- VTaC$_{2}$ [R$\bar{3}$m]: DFT (PBEsol) density of states within about 0.4 eV of the Fermi level 0.435 states/eV per atom
- VS2 [P-3m1], Sb substituting for S, 5.56% Sb: r2SCAN+rVV10 density of states within about 0.4 eV of the Fermi level 0.575 states/eV per atom